Ga₆PdPtBa₂ (#166), neutral missing platinum atom (V(Pt)), 40-atom supercell, elemental reference states by r2SCAN+SOC (remark: doubtful: it includes the strain energy of another functional's geometry) → formation energy 2.67 eV
Ca₂NI (#194), neutral missing calcium atom (V(Ca)), 32-atom supercell, elemental reference states by LDA (remark: doubtful: it includes the strain energy of another functional's geometry) → formation energy 5.78 eV
Nb₃Ta₃AsP₅ (#1), neutral antisite niobium on the phosphorus sublattice (Nb(P)) (site 2 of 5), 48-atom supercell, elemental reference states by PBEsol → formation energy 4.77 eV
PbK₄F₆ (#167), neutral missing potassium atom (V(K)) (8-fold site), 44-atom supercell, elemental reference states by MACE-MPA-0 (machine-learned potential) → formation energy 2.84 eV
MnRaTeO₆ (#149), neutral argon interstitial (Arᵢ), 27-atom supercell, elemental reference states by HSE06 (remark: doubtful: it includes the strain energy of another functional's geometry) → formation energy 2.40 eV
Pb₄Mg₃Se₇ (#12), neutral missing magnesium atom (V(Mg)) (site 1 of 2), 42-atom supercell, elemental reference states by GAM (remark: doubtful: it includes the strain energy of another functional's geometry) → formation energy 1.81 eV
ZnRuHf₂ (#123), neutral missing hafnium atom (V(Hf)), 32-atom supercell, elemental reference states by GAM → formation energy 3.82 eV
CuSO₄ (#112), neutral missing copper atom (V(Cu)), 24-atom supercell, elemental reference states by HSE06 (remark: doubtful: it includes the strain energy of another functional's geometry) → formation energy 3.10 eV
CdZn3S3Se (P3m1), neutral S vacancy (next to 3 Cd and 1 Zn), 32-atom cell, from the pure elements by TM (remark: doubtful: it includes the strain energy of another functional's geometry) → formation energy 2.19 eV
InSr₂ (#157), neutral native indium interstitial (Inᵢ), 27-atom host supercell, Sr-rich regime by MS-B86bl (remark: doubtful: it includes the strain energy of another functional's geometry) → formation energy 0.05 eV
AlGa₃As₂Sb₂ (#6), neutral native antimony interstitial (Sbᵢ), 32-atom supercell, elemental reference states by r2SCAN+D3(BJ)-ATM (remark: doubtful) → formation energy 3.14 eV
Ir₆NbTi₅ (#71), neutral missing iridium atom (V(Ir)) (next to 5 Ir, 2 Nb and 6 Ti), 24-atom supercell, elemental reference states by MACE-MPA-0 (machine-learned potential) → formation energy 2.82 eV
YRuPdSi2 (I-4m2), neutral Y-on-Ru antisite, 25-atom cell, from the pure elements by r2SCAN → formation energy 1.75 eV
Sc2CoAl8 (P4/mmm), neutral Al interstitial, 33-atom cell, from the pure elements by HSE06 (remark: doubtful: it includes the strain energy of another functional's geometry) → formation energy 1.75 eV
Al₂Ga₃In₂N₇ (#8), neutral missing nitrogen atom (V(N)) (next to 2 Al, 1 Ga and 1 In), 42-atom supercell, elemental reference states by vdW-DF-cx (remark: doubtful: it includes the strain energy of another functional's geometry) → formation energy 4.36 eV
ordered In₀.₅Ga₀.₅Sb (#21), neutral missing gallium atom (V(Ga)) (site 2 of 2), 36-atom supercell, elemental reference states by PBEsol → formation energy 0.62 eV
AlRbS₂ (#5), neutral missing rubidium atom (V(Rb)), 32-atom supercell, elemental reference states by PBEsol → formation energy 3.76 eV
Ni₁₂Co₅Fe (#65), neutral missing cobalt atom (V(Co)) (site 2 of 3), 36-atom supercell, elemental reference states by r2SCAN → formation energy 1.86 eV
AlZn₂Rh₄Ti (#123), neutral missing titanium atom (V(Ti)), 32-atom supercell, elemental reference states by PBEsol → formation energy 4.53 eV
GaZnCoRh (#216), neutral antisite rhodium on the cobalt sublattice (Rh(Co)), 32-atom supercell, elemental reference states by r2SCAN → formation energy -1.23 eV
Al₂Cu₃Y (#191), neutral nitrogen interstitial (Nᵢ), 36-atom supercell, elemental reference states by r2SCAN+SOC (remark: doubtful: it includes the strain energy of another functional's geometry) → formation energy -0.80 eV
MgBaS₂O₈ (#148), neutral missing barium atom (V(Ba)), 48-atom supercell, elemental reference states by BLYP (remark: doubtful: it includes the strain energy of another functional's geometry) → formation energy 10.58 eV
ZrHfGe₂O₈ (#6), neutral hydrogen interstitial (Hᵢ), 24-atom supercell, elemental reference states by MACE-MPA-0 (machine-learned potential) → formation energy -0.47 eV
Hf₂YBa₃O₉ (#164), neutral missing barium atom (V(Ba)) (site 1 of 2), 30-atom supercell, elemental reference states by r2SCAN+rVV10 → formation energy 10.36 eV